First-principles data

According to DFT (r2SCAN), tetragonal Sr3CuZnN3 [I4mm] has a density of 4.87 g/cm³, an energy above competing phases of 58 meV/atom and a cohesive energy of 3.74 eV/atom.
At the r2SCAN+rVV10 level, trigonal Li2CuBr2Cl [P-3m1] shows a density of 3.46 g/cm³ and a cohesive energy of 3.29 eV/atom.
According to r2SCAN+D4, monoclinic WS4 [Cm] has a density of 4.96 g/cm³ and an energy above competing phases of 48 meV/atom.
According to vdW-DF-cx, hexagonal HgTaS2 [P-6m2] has a density of 8.79 g/cm³, an energy above competing phases of 20 meV/atom and a states at Fermi level of 0.61 per eV per atom.
At the r2SCAN+rVV10 level, orthorhombic CsSeCN [Pnma] shows a density of 3.66 g/cm³, an energy above competing phases of 125 meV/atom and a cohesive energy of 4.47 eV/atom.
At the r2SCAN+rVV10 level, hexagonal NaTaTe2 [P63/mmc] shows a density of 7.68 g/cm³ and a cohesive energy of 4.25 eV/atom.
According to r2SCAN+rVV10, C15 LuRh2 has a density of 12.55 g/cm³, an energy above competing phases of -58 meV/atom, a cohesive energy of 6.20 eV/atom and a states at Fermi level of 0.51 per eV per atom.
At the DFT (r2SCAN) level, rhombohedral KCu4As2 [R-3m] shows a density of 5.90 g/cm³, an energy above competing phases of -15 meV/atom, a cohesive energy of 3.39 eV/atom and a states at Fermi level of 0.28 per eV per atom.
According to DFT (r2SCAN), La3Al2Ge2 [Immm] has a density of 5.57 g/cm³, an energy above competing phases of -3 meV/atom, a cohesive energy of 4.63 eV/atom and a states at Fermi level of 0.40 per eV per atom.
At the DFT (r2SCAN) level, orthorhombic PrBiO3 [Pnma] shows a density of 8.10 g/cm³ and an energy above competing phases of 158 meV/atom.
According to DFT (r2SCAN), orthorhombic CaMgPd [Pnma] has a density of 4.23 g/cm³, an energy above competing phases of -23 meV/atom, a cohesive energy of 3.23 eV/atom and a states at Fermi level of 0.40 per eV per atom.
At the DFT (r2SCAN) level, cubic Li2MgIr [P-43m] shows a density of 6.57 g/cm³, an energy above competing phases of 122 meV/atom, a cohesive energy of 3.15 eV/atom and a states at Fermi level of 0.32 per eV per atom.